Calculated properties

We ran DFT-PBEsol on monoclinic SnGe2SeTe2 in No. 8 and found that its shortest distance between two atoms is 2.649 Å.
We ran DFT-PBE on monoclinic Pb6S3SeTe2 in No. 10 and found that its shortest distance between two atoms is 2.989 Å.
When Co2Ag2Al3 in Cm is calculated with DFT-PBE, the shortest distance between two atoms is 2.426 Å.
When monoclinic Co2Cu intermetallic in No. 12 is calculated with DFT-PBE, the shortest distance between two atoms is 2.420 Å.
We ran DFT-PBEsol on monoclinic ordered Ge0.5Si0.5P in No. 8 and found that its shortest distance between two atoms is 2.317 Å.
When monoclinic ordered Hf0.5Zr0.5N in No. 12 is calculated with DFT-PBE, the shortest distance between two atoms is 2.257 Å.
We ran DFT-PBEsol on monoclinic Ni3Ga4 intermetallic in No. 12 and found that its shortest distance between two atoms is 2.389 Å.
We ran DFT-PBEsol on monoclinic Ru2PtNi intermetallic in No. 8 and found that its shortest distance between two atoms is 2.567 Å.
When monoclinic ordered Mg0.25Cd0.25Zn0.5Te in No. 8 is calculated with DFT-PBEsol, the shortest distance between two atoms is 2.628 Å.
We ran DFT-r2SCAN on CuInSeS in Cc and found that its shortest distance between two atoms is 2.285 Å.
We ran DFT-PBE on monoclinic Ag2CO3 in No. 11 and found that its shortest distance between two atoms is 1.295 Å.
We ran DFT-PBE on monoclinic ordered Sn0.5Ge0.5O2 in No. 14 and found that its shortest distance between two atoms is 1.885 Å.
We ran DFT-PBE on froodite (Bi2Pd) and found that its shortest distance between two atoms is 2.882 Å.
When monoclinic hafnium vanadium oxide (HfVO4) in No. 14 is calculated with DFT-PBEsol, the shortest distance between two atoms is 1.898 Å.
We ran DFT (LDA) on monoclinic palladium platinum cobalt oxide (Pd2PtCo3O6) in No. 12 and found that its shortest distance between two atoms is 1.862 Å.
We ran DFT-PBEsol on Mg2HgZnSe4 in Cm and found that its shortest distance between two atoms is 2.460 Å.
We ran DFT-PBE on monoclinic Sb2SeTe2 in No. 6 and found that its shortest distance between two atoms is 2.776 Å.
We ran DFT (LDA) on monoclinic ordered Sc0.5In0.5N in No. 12 and found that its shortest distance between two atoms is 2.210 Å.
We ran DFT-PBE on CaSb2 in P21/m and found that its shortest distance between two atoms is 2.994 Å.
When a (10-11) slab of rhombohedral cobalt aluminum oxide (CoAlO3) in No. 148 (7.9 Å film) is calculated with DFT-PBEsol (remark: doubtful), the shortest distance between two atoms is 1.713 Å.
We ran DFT-PBE on AuAl in P21/m and found that its shortest distance between two atoms is 2.618 Å.
When monoclinic PtPdGeSi in No. 11 is calculated with DFT-PBE, the shortest distance between two atoms is 2.434 Å.
We ran DFT-PBE on monoclinic barium lanthanum niobium oxide (Ba2LaNbO6) in No. 12 and found that its shortest distance between two atoms is 2.019 Å.
When monoclinic GeSi4C in No. 8 is calculated with DFT-PBE, the shortest distance between two atoms is 1.913 Å.
When InAlP2 in Cm is calculated with DFT-PBEsol, the shortest distance between two atoms is 2.354 Å.
When CoAl5 in P2/m is calculated with DFT-PBEsol, the shortest distance between two atoms is 2.532 Å.
We ran DFT-PBEsol on monoclinic ordered PdGe0.5Si0.5 in No. 11 and found that its shortest distance between two atoms is 2.422 Å.
We ran DFT (LDA) on Co2Al5 in C2/m and found that its shortest distance between two atoms is 2.438 Å.
We ran DFT-PBE on Nb5VN3 in Cm and found that its shortest distance between two atoms is 2.045 Å.
When monoclinic cobalt palladium silicide (CoPdSi2) in No. 4 is calculated with DFT-PBE, the shortest distance between two atoms is 2.365 Å.
We ran DFT-PBEsol on monoclinic LiAsSe2 in No. 12 and found that its shortest distance between two atoms is 2.342 Å.
We ran DFT (LDA) on AgSe in C2/c and found that its shortest distance between two atoms is 2.530 Å.